DFT results

W solute atom at the Σ9 (114) symmetric tilt grain boundary about the [1-10] axis in body-centred cubic Mo (most compressed Mo substitutional site, solute coverage 1/0.84 nm⁻²) was studied in r²SCAN (remark: this method missed its lab check), where its E_seg vs. substitutional solute in bulk Mo (E_seg < 0: segregation favored) equals 0.06 eV.
An O atom (bonded to 2 In and 2 Zn at 1.97 to 2.25 Å) in In-Zn-O in the amorphous phase (In:Zn at. ratio 1:1) (defect-free, melt-quenched sample 1) was studied in r²SCAN (remark: such values missed their lab check; a learned potential made the glass), where its ¹⁷O C_Q equals 0.70 MHz and its quadrupole asymmetry parameter η equals 0.10.
Within optB88-vdW//r2SCAN+rVV10, the reaction HfCl4 → HfCl3* + Cl* on hexagonal La2O3(0001) surface with a hydroxyl density of 10.0 OH/nm² (slab cell with a surface area of 1.20 nm²) (remark: not checked against measurements; other bonds change too; the slab has a lower form; the surface has many forms, and lower ones may exist) is found to have a ΔE_r for forming the adsorbed products from the non-interacting reactants of -3.84 eV.
the gas-phase reaction Mg(OtBu)2 → Mg(OH)(OtBu) + Me2C=CH2 was studied in ωB97M-V//PBE0-D3(BJ) (remark: not checked against measurements), where its ΔrH(298 K) equals 59.0 kJ mol⁻¹, its reaction Gibbs free energy at 298 K and 1 bar equals 4 kJ mol⁻¹, its reaction Gibbs free energy at 500 K and 1 bar equals -36 kJ mol⁻¹ and its reaction Gibbs free energy at 700 K and 1 bar equals -76 kJ mol⁻¹.
Within r²SCAN, Ir_Si in 3C-CSi (minimum-energy configuration at every charge state) (remark: not checked against measurements) is found to have a donor level (0/+1) above E_v of 1.53 eV, a shift per unit pressure of the (+1/0) defect level measured from the valence band edge, E_T − E_V of 3 meV/GPa and a d[E_C − ε(+1/0)]/dP of -6 meV/GPa.
the gas-phase reaction CH3Cl → CH3 + Cl was studied in ωB97M(2)//PBE0-D3(BJ), where its heat of reaction, ΔH, at 298 K equals 351.2 kJ mol⁻¹.
An O atom (of a hydroxyl; neighbours Ga at 1.89 Å (which has 4 O), Zn at 2.10 Å (4 O); H at 0.970 Å; 0.97 Å from the defect) at interstitial H (charge +1; as a hydroxyl; nearest metals Ga at 2.3 Å, Zn at 2.4 Å, Ga at 3.3 Å, Zn at 3.3 Å and Zn at 3.4 Å) in a-InGaZnO (In:Ga:Zn = 1:3:2) was studied in LAK with a full core hole on r2SCAN geometries (remark: such values missed their lab check; a learned potential made the glass), where its O K-edge onset energy relative to that of the same atom in the defect-free cell equals 1.44 eV and its O K-edge XANES centroid shift (same atom, with defect minus without) equals 0.62 eV.
Within r²SCAN, low-density amorphous InGaZnO4 (mass density 5.53 g/cm³) containing an Cl_i defect (relative to ½Cl2 with E_F at the conduction band minimum, for a site whose q = -1 configuration is chloride, Cl bridging two Zn atoms at 2.24 and 2.36 Å) (remark: a learned potential made the glass; not checked against measurements; one site in one model) is found to have a formation energy at charge -1 of -1.39 eV.
Within r2SCAN with spin–orbit coupling, B6Ca3Rh8 (Fmmm) (r2SCAN-optimized geometry with lattice parameters a < b < c) is found to have a G/A (ballistic) across (111) of 0.351 ×10¹⁵ S/m².
Within r2SCAN+rVV10, CF3COOH adsorbed on dried amorphous SiO2, with strained, exposed Si and 1.4 free OH per nm² (coverage 0.69 per nm², intact) (remark: one small patch, and a learned potential made the glass; the surface is metastable, as it has a lower form; at best metastable, as a reacted form is lower in r2SCAN+rVV10) is found to have a shortest O-Si bond length between adsorbate and surface of 1.88 Å, a shortest hydrogen-to-acceptor distance, O-H···O, with the H from the adsorbate of 1.57 Å, a largest change in carbon-oxygen bond length on adsorption of -0.066 Å, a largest change in oxygen-hydrogen bond length on adsorption of 0.052 Å and a largest change in carbon-fluorine bond length on adsorption of 0.014 Å.
Within transition-state theory on HSE06-D3(BJ)//r2SCAN+rVV10, the reaction Si2H6(g) + H* → SiH3* + SiH4(g) (exchange with a surface group; the molecule's Si atom gives one of its own H atoms to the leaving group, and takes the surface's) at a surface Si atom on H-covered Si(001)-2×1, with one Ge atom just under the site (lateral cell area of 2.36 nm²) (remark: not checked against measurements) is found to have a log10 k (s⁻¹) for barrier crossing from the adsorbed state, 800 °C of 4.0 and a log10 k (s⁻¹) for barrier crossing from the adsorbed state, 1000 °C of 5.4.
PH3(ads) on freestanding ML-WS2 (adsorbed without dissociation, 0.72/nm²) was studied in r2SCAN+rVV10 (remark: not checked against measurements), where its electronic adsorption energy ΔE_ads, exothermic negative equals -0.17 eV.
wurtzite GaN with Mg on 8.33% of the cation sites and Zr on 8.33% of the cation sites ((0001) film at 0% biaxial strain, one quasi-random Ga40Mg4Zr4N48 cell) was studied in r2SCAN+rVV10, where its mean atomic charge of Ga from Bader analysis equals 1.65 e, its mean atomic charge of Mg from Bader analysis equals 1.70 e, its mean atomic charge of Zr from Bader analysis equals 2.30 e and its mean atomic charge of N from Bader analysis equals -1.71 e.
interstitially incorporated Ga in amorphous AlN (averaged over the lowest-energy site in each cell) was studied in r²SCAN (remark: not checked against measurements; a learned potential made the glass; charge or spin leaves the guest in some cells), where its donor level (0/+1) above E_v equals 2.19 eV.
Within B3LYP-D4/C-PCM with no outer waters, [SiO2(C2H3O2)(OH)]²⁻ dissolved in water (tetrahedral, singlet, ligand bound by 1 carboxyl O; ligand, in any protonation state: acetate) is found to have an oxygen–hydrogen bond length for the most positive hydrogen of 0.968 Å, a ZPE correction of 189.1 kJ mol⁻¹ and a coordination number of the Si center of 4.
Within DD-r2SCAN + one-dimensional multiphonon theory with HSE06 coupling, Ir_Al in alpha-Al2O3 (total magnetization (μB): 1 for q = -3, 0 for q = -4) (remark: one charge is never the lowest (negative U); an unsure charge correction; one vibration describes it poorly; the repulsion is overstated; such values missed their lab check badly, and real capture can be far faster) is found to have a direct non-radiative multiphonon capture cross-section for electrons at 300 K, defect initially in charge state -3 of 6.2e-20 cm².
Vacancy-assisted Al migration in Zr (P6_3/mmc) (substitutional on the Zr site, paired with V_Zr) was studied in RPBE on r2SCAN geometries (remark: not checked against measurements), where its activation energy for migration within the (001) plane equals 1.01 eV, its E_m (3D), upper bound equals 1.10 eV, its highest transition-state energy among the impurity hops, referenced to the ground-state impurity–vacancy complex equals 1.01 eV and its solute–vacancy binding enthalpy at 0 K (positive when the pair is bound) equals -0.01 eV.
non-centrosymmetric orthorhombic ZrO2 (Pca2_1) with a cation-site Y fraction of 12.5%, a compensating O-site vacancy fraction of 3.12% and dopant clustering on adjacent sites (Zr28Y4O62 periodic cell, no epitaxial constraint, relaxed lattice) was studied in r²SCAN (remark: the polar phase is strongly distorted), where its unit-cell edge length a equals 5.276 Å, its lattice constant b equals 5.118 Å and its c-axis lattice constant equals 5.151 Å.
the gas-phase I-loss channel [RhOI]⁺ → [RhO]⁺ + I was studied in ωB97M-V//ωB97X-D3(BJ) (remark: not checked against measurements; a ground state's spin is unsure), where its dissociation energy D_0 equals 1.57 eV.
Within PBEsol + Boltzmann transport, CGaV2 MAX phase (remark: the same calculation in r2SCAN missed its lab check) is found to have an a-axis phonon-limited resistivity at 295 K of 14.7 μΩ-cm, a ρ_c(295 K), phonon-limited of 31.9 μΩ-cm and a direction-averaged phonon-limited resistivity at 295 K of 17.9 μΩ-cm.
Within RPBE//rev-vdW-DF2, Cu(cyclo[CCH2CH2CHCHCH2CH2CH])(hfac) adsorbed on Al-terminated θ-CuAl2(001) (hfac: hexafluoroacetylacetonate) (remark: the same calculation in rev-vdW-DF2 missed its lab check; the surface itself rearranges) is found to have a reaction energy of formation from solid copper and the gases CH4, H2O, HF and H2 of 19.97 eV.
Within LDA on r2SCAN+rVV10 geometries, a polar tetragonal (P4mm) KNbO3(001) slab between the (001) faces of two short-circuited iridium electrodes (17 cation planes thick, ending in KO, fcc Ir strained to fit the film, abrupt single-domain model) (remark: the same calculation in HSE06 missed its lab check; carriers spilled into the film in r2SCAN+rVV10, so barriers and fields reflect a pinned band edge, not the interface) is found to have an electron Schottky barrier height with polarization pointing away from the interface of 0.33 eV, an electron Schottky barrier height with polarization pointing toward the interface of -0.14 eV, a p-type Schottky barrier with polarisation pointing away from the interface of 1.20 eV and an E_F − E_V at the interface that the polarisation points towards of 1.66 eV.
gaseous AlH(OH2) (name: aquahydridoaluminium) was studied in ωB97X-D3(BJ) (remark: a structure keeps a stray imaginary mode), where its zero-point energy equals 0.788 eV and its max. harmonic vib. freq. equals 3951 1/cm.
Within PBEsol on HSE06 geometries, the (v_Si–N_Si) defect complex in diamond cubic Si (charge 0, spin 1/2, about Cs symmetry, nucleus: Si with 4 Si at 2.35 to 2.36 Å, 5.88 Å from the atom with the most spin) is found to have a ∫(ρ↑ − ρ↓) dV over the atom's Voronoi cell of 0.015 electrons.